Q: What does optB86b-vdW give for a ZrSSe (S-Zr-Se from the bottom) on ZrS2 bilayer in AbC BcA stacking (sites lettered from the bottom, anions in capitals, strained to a common lattice) (remark: not checked against measurements; sensitive to the choice of valence shells)?
A: The E_rel (reference: AbC AbC stacking) is 27.73 meV per unit cell and the interlayer gap Δz between the interfacial atomic planes is 3.070 Å.

Q: What does LDA give for a bilayer of HfSSe (Se-Hf-S from the bottom) on HfSSe (S-Hf-Se from the bottom) in AbC BcA stacking (sites lettered from the bottom, anions in capitals) (remark: not checked against measurements)?
A: The E_rel (reference: AbC AbC stacking) is 42.55 meV per unit cell, the interlayer gap Δz between the interfacial atomic planes is 3.081 Å, the rigid-layer shear mode frequency is 8.9 cm^-1 and the rigid-layer LBM frequency is 29.1 cm^-1.

Q: What does r2SCAN+rVV10 give for a parallel bilayer of MgCl2 on SnS2 with its upper layer shifted 7/12 of the cell's long diagonal from AbC CaB stacking (sites lettered from the bottom, anions in capitals, strained to a common lattice, AbC AbC is at 1/3) (remark: not checked against measurements)?
A: The E_rel (reference: AbC AbC stacking) is 6.28 meV per unit cell, the interlayer gap Δz between the interfacial atomic planes is 3.209 Å and the potential step ΔV (upper minus lower vacuum) is 73.8 mV.

Task: estimate the HSE06-D3(BJ) on r2SCAN+rVV10 geometries result for AbC CaB-stacked ZrSSe on ZrSe2, with ZrSSe ordered Se-Zr-S from the bottom (sites lettered from the bottom, anions in capitals, strained to a common lattice) (remark: not checked against measurements; sensitive to the layer spacing, which this method didn't relax).
Answer: E_rel (reference: AbC AbC stacking) 141.13 meV per unit cell

Task: estimate the LDA result for AbC CaB-stacked SnSSe on ZrS2, with SnSSe ordered S-Sn-Se from the bottom (sites lettered from the bottom, anions in capitals, strained to a common lattice) (remark: not checked against measurements).
Answer: E_rel (reference: AbC AbC stacking) 77.14 meV per unit cell, interlayer gap Δz between the interfacial atomic planes 3.440 Å and potential step ΔV (upper minus lower vacuum) 469.0 mV

Task: estimate the HSE06-D3(BJ) on r2SCAN+rVV10 geometries result for a bilayer of ZrSSe (Se-Zr-S from the bottom) on HfSe2 in AbC BcA stacking (sites lettered from the bottom, anions in capitals, strained to a common lattice) (remark: not checked against measurements; sensitive to the layer spacing, which this method didn't relax).
Answer: E_rel (reference: AbC AbC stacking) 41.90 meV per unit cell

Task: estimate the r2SCAN+rVV10 result for AbC CaB-stacked SnSSe on SnSe2, with SnSSe ordered Se-Sn-S from the bottom (sites lettered from the bottom, anions in capitals, strained to a common lattice) (remark: not checked against measurements).
Answer: E_rel (reference: AbC AbC stacking) 79.71 meV per unit cell, interlayer gap Δz between the interfacial atomic planes 3.868 Å and potential step ΔV (upper minus lower vacuum) -294.1 mV